formula, space group, case, theory, remark, result
Nb6Cr, C2/m, -, r²SCAN, -, electronic density of states near the Fermi level (within about 0.2 eV) 1.211 states/eV per atom
Pd-Cd compound PdCd2, P-3m1, -, r²SCAN, -, softest optical mode frequency at q = 0 (negative if unstable) 61.48 cm^-1
ZrVN2, P-6, -, PET-MAD-S 1.6 (machine-learned potential), -, incompressibility 240 GPa
Ni-Sn compound Ni3Sn, Pm-3m, lattice parameters set to Ni3Ga values, PBEsol+DMFT, -, largest screened d-shell local moment in the paramagnetic phase 0.062 μB; largest unscreened (instantaneous) d-shell local moment 0.958 μB; quasiparticle mass renormalisation 1.417
Ta2Zr2VN5, P-6m2, on the lattice of Ta2Nb2VN5, r²SCAN, -, mean nearest-neighbour (NN) spacing 2.170 Å; average distance from the Zr site to its 6 nearest neighbors 2.257 Å
Cu2ZnSnSe3Te, Cm, -, HSEsol+SOC, doubtful, computed minimum direct band gap 0.327 eV
francium tin chloride Fr2SnCl4, I4/mmm, -, PBEsol, doubtful, softest optical mode frequency at q = 0 (negative if unstable) 22.92 cm^-1
Rb2NaAgTiTe4, C222, -, PBEsol, -, electron band mass 1.06 m0
RbKBi2F8, C2/m, -, r²SCAN+D3(BJ), doubtful, hole conductivity effective mass (directional harmonic mean) 3.556 m0
silver indium gallium oxide Ag3In2GaO6, C2/m, -, MACE-MPA-0 (machine-learned potential), -, "shear modulus (VRH average) 37.91 GPa; isotropic Young's modulus in the Voigt–Reuss–Hill (VRH) scheme 101.9 GPa; Γ-point frequency of the computational cell's topmost phonon branch 555.2 cm^-1; excess enthalpy over a mechanical mixture of R-3m AgInO2 and R-3m AgGaO2 11.64 meV/atom; ν (Hill average) 0.344; speed of sound (longitudinal, polycrystalline) 4.813 km s⁻¹"
Ga3AlAs2Sb2, P3m1, -, PBEsol, -, V/N 26 Å³/atom
NbTiC, Pmmn, -, PBEsol, -, incompressibility 194 GPa
Ca2Cu2AsSb, P-6m2, -, PBEsol, -, incompressibility 63 GPa
magnesium cadmium zinc oxide MgCdZnO3, P-3m1, under uniaxial strain of -1% in the [0001] direction, HSEsol, -, computed E_gap 2.6 eV
Mg5SSe4, I4/mmm, +1.5% biaxial strain in the (001) plane, HSE06, -, computed minimum direct band gap 2.858 eV
AlPSe3, C2/m, -, PBEsol+D3(BJ), -, computed E_gap 0.5 eV